With TASK, we obtain for In on Hf's site near the interface of amorphous HfO2 on amorphous In3GaZn2O8 (5.6 Å into the amorphous HfO2 from interface 2, at a site bonded to 6 O) (remark: one site in one model; involves a charge at which the stack's own anions bond to each other; the same calculation in HSE06 missed its lab check) a U_eff = E(q+1) + E(q−1) − 2E(q) at q = 0 of -0.26 eV.

Calculations on HI* → H* + I* on PF₃-precovered Rh(111) (3.0 PF₃/nm²) (in-plane cell area 1.01 nm²) with harmonic transition-state theory on RPBE//rev-vdW-DF2 (remark: the saddle is mainly another motion than the bond's breaking) yield a decadic logarithm of the forward rate coefficient in s⁻¹ at 200 °C of 13.0, a decadic logarithm of the forward rate coefficient in s⁻¹ at 300 °C of 13.1, a decadic logarithm of the forward rate coefficient in s⁻¹ at 400 °C of 13.1 and a log10 of the reverse rate constant in s⁻¹ at 300 °C, per site at unit coverages of -1.6.

With ωB97M-V with measured sublimation enthalpies, we obtain for the reaction Ni(Me-amd)2(g) + 2/5 (CH3)3CNH2(g) → Ni(s) + 16/5 CH3NHCHCH2(g) + 3/5 N2(g) (Me-amd: N,N'-dimethylacetamidinate) (remark: this method missed its lab check) a change in enthalpy on reaction, ΔH, at 298 K of 0.56 eV.

Calculations on a free-standing (101) film of 5 cation layers cut from tetragonal (P42/nmc) Hf0.5Zr0.5O2 (indexed on a 3.6 × 3.6 × 5.2 Å cell, Hf and Zr in alternate planes, with 4 HF taken up on each face per 45 Å² cell) with r2SCAN+rVV10 (remark: not checked against measurements; it may have no barrier to the lower form; sensitive to the arrangement of H; only metastable) yield a (d_1,2 − d_bulk)/d_bulk for cation planes numbered from the face with higher E_vac of 1.4 %, a (d_2,3 − d_bulk)/d_bulk for cation planes numbered from the face with higher E_vac of 0.6 %, a (d_3,4 − d_bulk)/d_bulk for cation planes numbered from the face with higher E_vac of 0.8 % and a (d_4,5 − d_bulk)/d_bulk for cation planes numbered from the face with higher E_vac of 1.7 %.

With transition-state theory with Eckart tunneling on PBE0-D3(BJ)//ωB97X-D3(BJ), we obtain for the reaction of Si(CH₃)(OH)₃ with H₂O to form Si(OH)₄ and CH₄ in the gas phase (remark: the same calculation in ωB97M-V missed its lab check on rates) a log10 k at 100 °C (high-pressure limit, k in cm³ molecule⁻¹ s⁻¹) of -35.7, a log10 k at 200 °C (high-pressure limit, k in cm³ molecule⁻¹ s⁻¹) of -31.4, a log10 k at 300 °C (high-pressure limit, k in cm³ molecule⁻¹ s⁻¹) of -28.6 and a log10 k at 400 °C (high-pressure limit, k in cm³ molecule⁻¹ s⁻¹) of -26.5.

With r2SCAN ΔSCF on r2SCAN+rVV10 geometries, we obtain for an F atom (bonded to C; one of 6 alike) of intact adsorbed hexafluoroacetylacetone (enol) on NH/TiN(111) (1 ML, bulk-continuation N sites) (adsorbate coverage of 1.08 per nm²) (remark: not checked against measurements; an idealized termination; a bond of the surface opens) a core-level F 1s binding-energy shift (relative to F bonded to C in gaseous Hhfac, a mean over 6 such atoms, after adding the adsorbate-free surface's work function) of -3.84 eV, an initial-state part of the F 1s shift (relative to F bonded to C in gaseous Hhfac, a mean over 6 such atoms, after adding the adsorbate-free surface's work function) of -2.30 eV and a final-state (screening) part of the F 1s shift (relative to F bonded to C in gaseous Hhfac, a mean over 6 such atoms, after adding the adsorbate-free surface's work function) of -1.54 eV.

Calculations on interstitial fluorine in amorphous indium gallium zinc oxide (In:Ga:Zn = 3:1:1) (charge state -1, fluoride ion, F–In bond lengths 2.24, 2.35 and 2.47 Å) with r2SCAN meta-GGA (remark: a learned potential made the glass) yield a maximum harmonic wavenumber ν̃_max of the defect atoms, host held fixed of 315 cm^-1 and a Bader charge on that F atom of -0.81 e.

Calculations on Ru at the Σ3(111)[11̄0] symmetric tilt CTB of fcc Ir (substitutional (Ir replaced), solute loading 3.12 atoms per nm²) with r2SCAN + Landauer transport (remark: this method missed its lab check on pure metals' clean boundaries; the solute hardly binds there; the solute's site lies off the boundary plane; may not be converged) yield an added area-specific resistance vs. the undoped boundary of 0.0196 fΩ m², an area-specific resistance of 0.117 fΩ m², a 1 − T̄ (T̄ = mean electron transmission probability) of 18.2 % and an area-normalized Landauer conductance of 1.549 ×10¹⁵ S/m².

Calculations on Al(CH₃)₃Br(ads) → Al(CH₃)₂Br(ads) + CH₃(ads) on Al-terminated ZrAl3-type ZrAl₃(110) with RPBE//rev-vdW-DF2 (remark: this method puts whole depositions too far uphill) yield a ΔEr (each adsorbed species calculated separately) of -0.42 eV.

Calculations on a Cl atom occupying a P lattice site (Cl_P) in ordered Ga₀.₂₅Al₀.₇₅P (P4̄3m) (atomically ordered alloy) with r2SCAN meta-GGA yield a Q_Bader(Cl), q = +2 of -0.90 e, a Q_Bader(Cl), q = +1 of -0.93 e and a Q_Bader(Cl), q = 0 of -0.95 e.

Calculations on a regular Si-N bond near the nitrided SiO₂/4H-SiC interface on the polar faces (1.2 Å into the 4H-SiC from interface 2, the C face, (000-1), of 4H-SiC against nitrided SiO2, total charge 0, reaction: among the atoms of Si-N + H2O, a step that breaks O-H and forms N-H and Si-O) with HSE06 hybrid DFT (remark: one path at one site in one model; not checked against measurements) yield a total-energy change from initial to final state of 0.10 eV.

With r2SCAN meta-GGA, we obtain for a Ga atom (bonded to 4 O; 2.37 Å from the defect) at interstitial H (charge -1; as a hydroxyl; nearest metals Ga at 2.4 Å, Ga at 2.5 Å, Ga at 2.6 Å, Ga at 3.0 Å and In at 3.1 Å) in amorphous oxide with a metal composition of In:Ga:Zn = 1:4:1 (remark: such values missed their lab check; a learned potential made the glass; metals trap two of the electrons, and in HSE06 such forms are almost never as stable as charge +1) a NQCC C_Q for Ga-71 of 8.9 MHz and an EFG asymmetry parameter η of 0.14.

Calculations on an In atom (bonded to 6 O at 2.08 to 2.32 Å) in amorphous InGaO_x (In/Ga = 3/1) (sample 7, generated by quenching, no defect introduced) with LAK on r2SCAN geometries (remark: such values missed their lab check, which had only other elements; a learned potential made the glass) yield a ¹¹⁵In quadrupolar coupling constant C_Q of -152 MHz.

With LAK with a full core hole on r2SCAN geometries, we obtain for the O atom (of those within 4 Å) whose 1s level changes most at an O vacancy (charge 0) in amorphous InGaO_x (In/Ga = 1/5) (remark: such values missed their lab check; a learned potential made the glass; some sites include a lasting rearrangement of the glass) a mean O K-edge absorption threshold energy over the 11 sites coordinated to 1 In and 2 Ga (defined at 0.25 Mb, 1 eV broadening, energy axis calibrated on the measured ZnO peak) of 532.02 eV, an O K-edge NEXAFS centroid position (528 to 548 eV, broadened by 1 eV, energy axis calibrated on the experimental ZnO peak, mean of 32 absorbing sites) of 538.74 eV, a centre of gravity of the oxygen K-edge X-ray absorption from 528 to 548 eV, with 1 eV broadening and the energy scale set by the measured ZnO peak, smallest of 32 site values of 538.15 eV, an O K-edge absorption centroid (528–548 eV, 1 eV broadening, calibrated to the measured ZnO peak, maximum over 32 sites) of 539.28 eV, a 1-standard-deviation spread in the center of gravity of the O K-edge absorption spectrum over 32 sites of 0.25 eV and a centre of gravity of the oxygen K-edge absorption spectrum over 528–548 eV, with 1 eV broadening and calibration to the measured peak of ZnO, averaged across the 4 sites with 2 Ga as bonded neighbours of 538.70 eV.

Calculations on the Si-P pair (Si_Hf–P_Si) in zircon-type HfSiO₄ (charge -1, atom: P with 4 O at 1.50 to 1.56 Å, part of the defect) with r2SCAN ΔSCF (remark: such values missed their lab check, which had only other elements) yield a P 2p XPS chemical shift vs. P on the Si site (q = +1) of -1.11 eV, an initial-state contribution to the P 2p core-level shift relative to substitutional P on the Si site in charge state +1 of -1.08 eV and a final-state contribution to the P 2p core-level shift relative to P on the Si site in charge state +1 of -0.03 eV.

With r2SCAN+rVV10, we obtain for a single Nb atom adsorbed on a suspended 2H-WSe₂ monolayer (remark: the same atoms are lower as another defect; not checked against measurements) a binding energy of the free neutral atom to the sheet (positive if bound) of 1.71 eV.

Calculations on a Ga vacancy near the interface between Al₂O₃ and As-terminated In₀.₅Ga₀.₅As(001) (interface 2 (lower, As-terminated In₀.₅Ga₀.₅As (001) vs Al₂O₃), 2.4 Å into In₀.₅Ga₀.₅As, site with 4 As bonds) with HISS (remark: one site in one model; shallow levels aren't counted; the defect moves or rebonds away from this site) yield a stable charge state at the VBM of In₀.₅Ga₀.₅As of 3 e and a stable charge state at the CBM of In₀.₅Ga₀.₅As of 1 e.

Calculations on the Sn-Al pair (Sn_C–Al_C) in cubic diamond (C) (charge 0, spin 1/2, about Cs symmetry, nucleus: Sn with 6 C at 1.95 to 2.42 Å and 1 Al at 2.32 Å, part of the defect, 2.13 Å from the atom with the most spin) with HSE06 hybrid DFT yield a N↑ − N↓ in the atom's Voronoi cell of 0.020 electrons, a s-orbital spin population in the atom's PAW sphere of 0.007 electrons, a PAW-sphere p spin population of the atom of 0.010 electrons, a d-orbital spin population in the atom's PAW sphere of 0.016 electrons and a Nf↑ − Nf↓ in the atom's PAW sphere of 0.005 electrons.

With LAK on r2SCAN geometries, we obtain for an O atom (bonded to 1 In, 1 Ga and 2 Zn at 1.88 to 2.35 Å) in amorphous oxide with a metal composition of In:Ga:Zn = 1:1:4 (sample 6, generated by quenching, no defect introduced) (remark: such values missed their lab check; a learned potential made the glass; the sign means little, as η is near 1) a C_Q(¹⁷O) of 2.94 MHz.

With r2SCAN ΔSCF, we obtain for a Ga atom (neighbours O at 1.86, 1.89, 2.01 and 2.17 Å; H at 1.62 Å; nearest metal In at 3.28 Å; 1.62 Å from the defect) at an O vacancy holding one H (charge -1; as H on metal; the missing O was bonded to 2 In and 2 Ga; nearest metals Ga at 1.8 Å, In at 2.4 Å, Ga at 2.5 Å, In at 3.1 Å and In at 3.3 Å) in amorphous oxide with a metal composition of In:Ga:Zn = 2:3:1 (remark: not checked against measurements; a learned potential made the glass; it may ionize in a larger cell; metals trap two of the electrons, and in HSE06 such forms are almost never as stable as charge +1; without the cell's charged background, about 0.2 eV higher per unit of positive charge) a Ga 2p core-level binding energy shift relative to the Ga average in the defect-free film of 0.16 eV.

Calculations on an interstitial I atom (Iᵢ) in OsAl (Pm3̄m) (lowest-energy site, I kicks out Al and occupies its site, I coordinated by 8 Os and 7 Al, host Al displaced off-lattice) with r2SCAN meta-GGA yield a nearest I–Os separation of 2.56 Å, a nearest I–Al separation of 3.05 Å and a d(I–V_Al) with the vacancy at the nearest ideal Al site of 0.06 Å.

Calculations on the S-N pair (S_C–N_C) in 4H-SiC (4H polytype, charge 0, spin 1/2, on the hexagonal site of C and the quasi-cubic site of C, about Cs symmetry, nucleus: Si with 3 C at 1.84 Å and 1 S at 2.33 Å, with the most spin) with DD-PBE0 on HSE06 geometries (remark: probably depends on the cell's size; the isotropic part lacks core polarization) yield a Si-29 contact hyperfine constant of -59.0 MHz and an anisotropic ²⁹Si hyperfine constant b (A∥ = a + 2b) of -25.9 MHz.

Calculations on the first transition state in the aqueous cleavage of the Si-Si bond of SiF2-Si on an edge of a ten-atom cage cut from silicon and capped with H, as on a (100) face (a cluster model of silicon) by water (helped by H3PO4) (3 further explicit waters, etchant at 1 mol/L, associative path; at this point: Si-O forms and 2 H transfers) with ωB97M-V/SMD//B3LYP-D4 yield a Wiberg bond order between the central Si and the leaving Si of 0.91, an IAO charge on the central Si atom of 1.19 e, an IAO charge on the leaving Si of -0.03 e and a Si-O Wiberg bond order (forming bond) of 0.42.

Calculations on W(NtBu)2(NMe2)2 adsorbed on bare β-Si3N4(0001) (undissociated, 0.67 molecules/nm²) with ωB97M-V//r2SCAN+rVV10 (remark: not checked against measurements; partly dissociated, with a bond stretched by over 18%; the surface is metastable, as it has a lower form) yield an adsorption energy (negative if bound) of -6.11 eV.